DFT results

reaction 3 Ir(EtCp)(cod)(g) + 5 SiH2I2(g) → Ir3Si5(s) + 3 cyclo[C(CHCH3)CHCHCHCH](g) + 3 CHCCCH(g) + 6 C2H2(g) + 31/2 H2(g) + 10 I(g), cod: 1,5-cyclooctadiene; ωB97M-V with measured sublimation enthalpies and rev-vdW-DF2's formation energy of the solid (remark: this method missed its lab check); 298 K reaction enthalpy: 42.08 eV
VSi2 (P6222), silicon-on-vanadium-site plus vanadium monovacancy pair; RPBE (remark: not checked against measurements; uses lower magnetic states in which it wasn't relaxed); binding energy of the complex (V vacancy and Si on V's site, energy released on pairing): 0.32 eV
H_i near the a-Al2O3/a-In3GaZn2O8 interface, distance to interface 1 = 3.2 Å, in a-Al2O3, CN(O) = 1 at q = +1, CN(Al) = 2 and CN(Zn) = 1 at q = -1; HISS (remark: one site in one model; a metastable level in HSE06; its depth differs with its charge; the same calculation in HSE06 missed its lab check); 0/-1 trap level above the valence band edge of amorphous In3GaZn2O8: 2.84 eV
Y/W co-substituted rutile TiO2 (2 Y and 1 W per 8 f.u., each replacing one Ti), zero-stress geometry, most favorable configuration found, SG Imm2, directions from the ideal rutile cell, a ≤ b; DFT (LDA) (remark: the same calculation in r2SCAN+rVV10 missed its lab check; the cell is polar, so this may be a frozen ferroelectric's response; undoped rutile TiO2 comes out much too soft); soft-mode frequency (E ∥ a): 162 cm-1; wavenumber of the soft transverse optical phonon polarised along b: 162 cm-1; frequency of the soft mode polarized along c: 51 cm-1; soft-mode share of the a-axis lattice permittivity: 0.29; soft-mode fraction of the ionic dielectric constant along b: 0.29; relative contribution of the soft mode to the lattice dielectric constant along c: 0.42
ZrHfO4 (Pc), substitutional Fe impurity at the Hf site, polar orthorhombic phase, Hf and Zr in alternate (001) planes, charge 0, spin 3, about C1 symmetry, nucleus: Zr with 7 O at 2.02 to 2.29 Å, 3.69 Å from the atom with the most spin; DD-PBE0 on HSE06 geometries (remark: a lower, rearranged state exists); N↑ − N↓ in the atom's Voronoi cell: 0.008 electrons
monoclinic HfO2 (P21/c), substitutional Ta impurity at the Hf site paired with interstitial N, charge 0, at a 3-fold site of O, C1 symmetry, local vibrational mode: the only one, mainly a stretch of O-N; DFT (r2SCAN); mode kinetic energy fraction on the defect N: 0.57; fraction of the mode's kinetic energy on one O atom 1.49 Å from the defect N atom: 0.38
InP, substitutional Fe impurity at the In site; DD-RSH-CAM (remark: this method missed its lab check on levels); 300 K emission peak width (FWHM) for capture of a CBM electron by the 0 charge state: 0.25 eV
polar orthorhombic (Pca21) ZrO2 with Yb on 6.25% of the cation sites and compensating vacancies on 1.56% of the O sites, stress-free, one quasi-random Zr30Yb2O63 cell; DFT (r2SCAN) (remark: not checked against measurements); orientationally averaged ε_∞: 4.95
Ru (P63/mmc), Al_Ru + C_i defect complex, periodic simulation cell of 96 sites; RPBE on rescaled r2SCAN geometries (remark: not checked against measurements; the interaction reaches far, so further shells and periodic images may matter; only an order of magnitude, with no vibrational entropy); log10 of the equilibrium association constant K = [XY]/([X][Y]) in dilute solution at 100 °C (pair and free-solute concentrations per host atom): 2.9; log10 of the equilibrium association constant K = [XY]/([X][Y]) in dilute solution at 400 °C (pair and free-solute concentrations per host atom): 2.1
amorphous InGaZnO4 (cooled at 3 K/ps), Zn atom (neighbours O at 1.94, 2.00, 2.01 and 2.16 Å; H at 1.69 Å; nearest metal Zn at 2.90 Å; 1.69 Å from the defect) at interstitial H (charge 0; as H on metal; nearest metals Zn at 1.7 Å, Ga at 2.1 Å, Zn at 2.8 Å, Ga at 3.2 Å and In at 3.4 Å); DFT (r2SCAN) (remark: a learned potential made the glass; the isotropic part lacks core polarization; this form is never the stable one in HSE06); contact hyperfine coupling to the Zn-67 nucleus: -12.7 MHz; ⁶⁷Zn hyperfine principal value (smallest in magnitude): 8.7 MHz; principal value of A(⁶⁷Zn) with the second-largest magnitude: -14.5 MHz; principal ⁶⁷Zn HFCC (largest in magnitude): -32.3 MHz
non-crystalline In–Ga–Zn oxide with [In]:[Ga]:[Zn] = 2:1:1, O atom (bonded to 3 In and 1 Ga; 3.33 Å from the defect) at interstitial H (charge +1; as a hydroxyl; nearest metals Ga at 2.5 Å, In at 2.6 Å, In at 2.6 Å, Zn at 2.8 Å and In at 2.9 Å); DFT (r2SCAN) (remark: such values missed their lab check; a learned potential made the glass; the sign means little, as η is near 1); ¹⁷O quadrupolar coupling constant C_Q: 2.13 MHz; η (EFG): 0.97
densified glassy SiO2, one CO molecule, most stable site in a single supercell, center 2.56 Å from the nearest unperturbed host atom, shortest guest–host distance d(C–O) = 2.69 Å; r2SCAN on r2SCAN+rVV10 geometries (remark: not checked against measurements; the glass is a bond-switching model); binding energy of the dissolved species in the host (free gas as zero, negative if bound): 0.19 eV